LDA run on tetragonal (P42/nmc) phase of ZrO2 doped with Sr on 3.12% of cation sites, with 1.56% of the O sites vacant for charge compensation, clamped to the polar phase's (001) plane at -2% biaxial strain, in its own lowest orientation, one quasi-random Zr31SrO63 cell (remark: the same calculation in r2SCAN+rVV10 missed its lab check) finished: energy relative to the polar orthorhombic Pca2_1 film = -5.8 meV per formula unit
HSE06 on r2SCAN+rVV10 geometries run on HfO2 in the orthorhombic Pbcn structure with 3.12% Ca on the cation sublattice and 1.56% charge-compensating vacancies on the O sublattice, clamped to the polar phase's (001) plane at -2% biaxial strain, in its own lowest orientation, one quasi-random Hf31CaO63 cell (remark: not checked against measurements) finished: energy relative to the polar orthorhombic Pca2_1 film = -16.7 meV per formula unit
LDA run on antipolar Pbca phase of Hf0.5Zr0.5O2 with Y substituted on 6.25% of the cation sites and 1.56% of the O sites vacant for charge compensation, clamped to the polar phase's (001) plane at +2% biaxial strain, in its own lowest orientation, one quasi-random Hf15Zr15Y2O63 cell (remark: not checked against measurements) finished: energy relative to the polar orthorhombic Pca2_1 film = -23.5 meV per formula unit
HSE06 on r2SCAN+rVV10 geometries run on antipolar orthorhombic (Pbca) Hf0.5Zr0.5O2 doped with 6.25 cat.% Ce, clamped to the polar phase's (111) plane at +1% biaxial strain, in its own lowest orientation, one quasi-random Hf15Zr15Ce2O64 cell (remark: not checked against measurements) finished: energy relative to the polar orthorhombic Pca2_1 film = -3.4 meV per formula unit
LDA run on noncentrosymmetric orthorhombic Pca2₁ polymorph of ZrO2, clamped to the polar phase's (111) plane at +2% biaxial strain, in its own lowest orientation (remark: not checked against measurements) finished: energy relative to the polar orthorhombic Pca2_1 film = 0.0 meV per formula unit
LDA run on t-phase ZrO2 (space group P42/nmc) with 6.25 cation% Ti, clamped to the polar phase's (001) plane at -2% biaxial strain, in its own lowest orientation, one quasi-random Zr30Ti2O64 cell (remark: the same calculation in r2SCAN+rVV10 missed its lab check) finished: energy relative to the polar orthorhombic Pca2_1 film = 0.9 meV per formula unit
HSE06 on r2SCAN+rVV10 geometries run on monoclinic HfO2, space group P21/c, with Ce substituted on 6.25% of the cation sublattice, clamped to the polar phase's (001) plane at -1% biaxial strain, in its own lowest orientation, one quasi-random Hf30Ce2O64 cell (remark: not checked against measurements) finished: energy relative to the polar orthorhombic Pca2_1 film = -41.8 meV per formula unit
r²SCAN run on antipolar Pbca phase of HfO2 with Ba substituted on 3.12% of the cation sites and 1.56% of the O sites vacant for charge compensation, clamped to the polar phase's (111) plane at 0% biaxial strain, in its own lowest orientation, one quasi-random Hf31BaO63 cell (remark: not checked against measurements) finished: energy relative to the polar orthorhombic Pca2_1 film = -16.6 meV per formula unit
r2SCAN+rVV10 run on t-phase Hf0.5Zr0.5O2 (space group P42/nmc) with 6.25 cation% Ti, clamped to the polar phase's (111) plane at -3% biaxial strain, in its own lowest orientation, one quasi-random Hf15Zr15Ti2O64 cell (remark: this method missed its lab check; the tetragonal cell is distorted, and is tetragonal only on average) finished: energy relative to the polar orthorhombic Pca2_1 film = -28.2 meV per formula unit
LDA run on tetragonal (P42/nmc) ZrO2 with Sc on 6.25% of the cation sites and compensating vacancies on 1.56% of the O sites, clamped to the polar phase's (001) plane at 0% biaxial strain, in its own lowest orientation, one quasi-random Zr30Sc2O63 cell (remark: the same calculation in r2SCAN+rVV10 missed its lab check) finished: energy relative to the polar orthorhombic Pca2_1 film = 6.2 meV per formula unit
GGA-PBEsol run on tetragonal (P42/nmc) HfO2 with Sr on 3.12% of the cation sites and compensating vacancies on 1.56% of the O sites, clamped to the polar phase's (111) plane at +1% biaxial strain, in its own lowest orientation, one quasi-random Hf31SrO63 cell (remark: the same calculation in r2SCAN+rVV10 missed its lab check; the tetragonal cell is distorted, and is tetragonal only on average) finished: energy relative to the polar orthorhombic Pca2_1 film = 31.6 meV per formula unit
r²SCAN run on m-phase HfO2 with P21/c symmetry, clamped to the polar phase's (001) plane at -1% biaxial strain, in its own lowest orientation (remark: not checked against measurements) finished: energy relative to the polar orthorhombic Pca2_1 film = -52.2 meV per formula unit
r2SCAN+rVV10 run on tetragonal (P42/nmc) phase of ZrO2 doped with Y on 6.25% of cation sites, with 1.56% of the O sites vacant for charge compensation, clamped to the polar phase's (001) plane at +2% biaxial strain, in its own lowest orientation, one quasi-random Zr30Y2O63 cell (remark: this method missed its lab check; the tetragonal cell is distorted, and is tetragonal only on average) finished: energy relative to the polar orthorhombic Pca2_1 film = 9.7 meV per formula unit
r2SCAN+rVV10 run on polar orthorhombic Hf0.5Zr0.5O2 (space group 29) with cation-site La at 6.25% and compensating O vacancies on 1.56% of the O sublattice, clamped to the polar phase's (111) plane at +2% biaxial strain, in its own lowest orientation, one quasi-random Hf15Zr15La2O63 cell (remark: not checked against measurements) finished: energy relative to the polar orthorhombic Pca2_1 film = 0.0 meV per formula unit
r2SCAN+rVV10 run on (Y, Ta)-codoped t-ZrO2 (P42/nmc) with dopants on 6.25% and 6.25% of cation sites, respectively, clamped to the polar phase's (001) plane at -2% biaxial strain, in its own lowest orientation, one quasi-random Zr28Y2Ta2O64 cell (remark: this method missed its lab check) finished: energy relative to the polar orthorhombic Pca2_1 film = 5.0 meV per formula unit
HSE06 on r2SCAN+rVV10 geometries run on antipolar Pbca phase of ZrO2 with Gd substituted on 6.25% of the cation sites and 1.56% of the O sites vacant for charge compensation, clamped to the polar phase's (111) plane at 0% biaxial strain, in its own lowest orientation, one quasi-random Zr30Gd2O63 cell (remark: not checked against measurements) finished: energy relative to the polar orthorhombic Pca2_1 film = -0.3 meV per formula unit
GGA-PBEsol run on polar orthorhombic HfO2 (space group 29) with cation-site Al at 6.25% and compensating O vacancies on 1.56% of the O sublattice, clamped to the polar phase's (111) plane at +1% biaxial strain, in its own lowest orientation, one quasi-random Hf30Al2O63 cell (remark: not checked against measurements) finished: energy relative to the polar orthorhombic Pca2_1 film = 0.0 meV per formula unit
GGA-PBEsol run on polar orthorhombic ZrO2 (space group 29) with cation-site Ca at 3.12% and compensating O vacancies on 1.56% of the O sublattice, clamped to the polar phase's (001) plane at +1% biaxial strain, in its own lowest orientation, one quasi-random Zr31CaO63 cell (remark: not checked against measurements) finished: energy relative to the polar orthorhombic Pca2_1 film = -5.1 meV per formula unit
HSE06 on r2SCAN+rVV10 geometries run on antipolar Pbca phase of ZrO2 with Mg substituted on 3.12% of the cation sites and 1.56% of the O sites vacant for charge compensation, clamped to the polar phase's (001) plane at +3% biaxial strain, in its own lowest orientation, one quasi-random Zr31MgO63 cell (remark: not checked against measurements) finished: energy relative to the polar orthorhombic Pca2_1 film = -8.9 meV per formula unit
GGA-PBEsol run on monoclinic Hf0.5Zr0.5O2, space group P21/c, with Si substituted on 6.25% of the cation sublattice, clamped to the polar phase's (001) plane at -2% biaxial strain, in its own lowest orientation, one quasi-random Hf15Zr15Si2O64 cell (remark: not checked against measurements; the monoclinic phase is strongly distorted) finished: energy relative to the polar orthorhombic Pca2_1 film = -37.4 meV per formula unit
GGA-PBEsol run on antipolar orthorhombic (Pbca) Hf0.5Zr0.5O2, clamped to the polar phase's (001) plane at -2% biaxial strain, in its own lowest orientation, one quasi-random Hf16Zr16O64 cell (remark: not checked against measurements) finished: energy relative to the polar orthorhombic Pca2_1 film = -42.7 meV per formula unit
r2SCAN+rVV10 run on t-phase HfO2 (space group P42/nmc) with 6.25 cation% Ti, clamped to the polar phase's (111) plane at +2% biaxial strain, in its own lowest orientation, one quasi-random Hf30Ti2O64 cell (remark: this method missed its lab check; the tetragonal cell is distorted, and is tetragonal only on average) finished: energy relative to the polar orthorhombic Pca2_1 film = 35.7 meV per formula unit
r2SCAN+rVV10 run on P21/c monoclinic phase of Hf0.5Zr0.5O2 with Mg dopants at 3.12% of cation sites and charge-neutralizing O vacancies at 1.56% of sites, clamped to the polar phase's (111) plane at +1% biaxial strain, in its own lowest orientation, one quasi-random Zr16Hf15MgO63 cell (remark: not checked against measurements) finished: energy relative to the polar orthorhombic Pca2_1 film = 24.6 meV per formula unit
r2SCAN+rVV10 run on polar orthorhombic ZrO2 (space group 29) with a cation-site Ce fraction of 6.25%, clamped to the polar phase's (111) plane at -2% biaxial strain, in its own lowest orientation, one quasi-random Zr30Ce2O64 cell (remark: not checked against measurements) finished: energy relative to the polar orthorhombic Pca2_1 film = -0.3 meV per formula unit